Simulation summary

Calculations on BiSbSeTe₂ in Pm with MACE-MPA-0+D3(BJ) (machine-learned potential) yield a formation energy of -0.3 eV/atom.
Calculations on Co4HfZrSi4 in Cmmm with DFT-PBE yield a formation energy of -0.8 eV/atom.
Calculations on the neutral V_Cl defect in CsRbFCl in P4mm (32-atom cell) with DFT-PBE yield a net spin moment of the cell of 1 μB and a largest spin moment on one atom of 0.015 μB.
With DFT-r2SCAN, we obtain for the neutral V_Zr defect in zirconium(IV) oxide in P4₂/nmc (24-atom cell) a net spin moment of the cell of 4 μB and a largest spin moment on one atom of 0.650 μB.
Calculations on the P_As defect in thortveitite-type magnesium diarsenate (1 in 6) with WC (remark: doubtful: it includes the strain energy of another functional's geometry) yield a substitution energy of -4.4 eV.
With DFT (LDA), we obtain for the Co_Cu defect (next to 4 Al and 4 Cu) in beta1-Cu₃Al (1 in 24) a substitution energy of -0.1 eV.
With PET-OMAD-S (machine-learned potential), we obtain for Nb₂AsP in Imm2 (remark: without LO-TO splitting) a highest zone-center phonon frequency of 361 cm-1.
Calculations on a (010)-oriented surface of MnP-type palladium monosilicide in Pnma (6.9 Å film) with DFT-PBE yield a work function of 4.6 eV.